Computed values

- ZrCoP in P63/mmc: r2SCAN interband ε2 (3 eV) 8.4, interband ε2 (5 eV) 12
- La6CoIrPt2 in R3, no. 146: r2SCAN (remark: metallic, and in good metals electrons carry most of the heat) bulk over shear modulus 3.80, longitudinal sound speed 3.08 km/s, transverse sound speed 1.36 km/s, mean sound speed 1.54 km/s, Debye temperature 146 K, minimum lattice thermal conductivity 0.33 W/(m K)
- AgTe2 in Pnnm, no. 58: r2SCAN+rVV10 interband ε2 (3 eV) 6.5, interband ε2 (5 eV) 8.0
- ScZrPd in Cmcm, no. 63: r2SCAN plasma frequency 3.56 eV, rms Fermi velocity 3.64 ×10⁵ m/s, resistivity times mean free path 15.6 ×10⁻¹⁶ Ω m², lowest plasma frequency 1.90 eV, highest plasma frequency 4.40 eV, resistivity times mean free path along best axis 10.3 ×10⁻¹⁶ Ω m²
- L12 NbZn3 in Pm-3m: r2SCAN states at the Fermi level per eV per atom of its element (Nb 4d) 1.00, states at the Fermi level per eV per atom of its element (Zn 3d) 0.013
- ScMg8Pd6 in R-3, no. 148: r2SCAN states at the Fermi level per eV per atom of its element (Sc 3d) 0.71, states at the Fermi level per eV per atom of its element (Pd 4d) 0.10
- Ta3Mo2Fe in P4/mmm, no. 123: r2SCAN unscreened plasma energy of free electrons 4.78 eV, least unscreened plasma energy over polarisations 3.43 eV, lowest plasmon 22.67 eV, sunlight absorbed by an opaque piece 37 %, daylight through a 10 nm film 19 %, width of hyperbolic range 0.00 eV
- Sc3Ni2Ag in P4/mmm, no. 123: r2SCAN permittivity at 633 nm (ε1) -1.3, permittivity at 633 nm (ε2) 6.2
- RbIF2 in R-3m, no. 166: r2SCAN mean Bader charge (Rb) 0.92 e, mean Bader charge (I) 0.55 e, mean Bader charge (F) -0.74 e
- C15H24N2O4 in P1, no. 1: r2SCAN+rVV10 hole mass (at 3° from [110]) 3.7 m_e, hole mass (at 6° from [1−10]) 6.3 m_e
- Rb2TlIrO4 in I-4m2: r2SCAN mean Bader basin volume (Rb) 23.9 Å³, mean Bader basin volume (Tl) 27.3 Å³, mean Bader basin volume (Ir) 19.0 Å³, mean Bader basin volume (O) 15.2 Å³
- SrV(PO4)2 in P-1, no. 2: r2SCAN+U electron mass (at 3° from [110]) 21 m_e
- Yb3BiRu4O14 in R-3m, no. 166: r2SCAN formation energy -2.01 eV per atom
- Ba2AlSi in Amm2, no. 38: r2SCAN volume 34.8 Å³ per atom
- CrFe5 in C2/m: r2SCAN field gradient Vzz (Cr) 1.61 ×10²¹ V/m², field gradient's asymmetry (Cr) 0.55, quadrupole coupling size (Cr) 5.82 MHz, highest NQR line (Cr) 3.06 MHz
- Co2Ta11Se8 in Pnnm: r2SCAN formation energy -0.63 eV per atom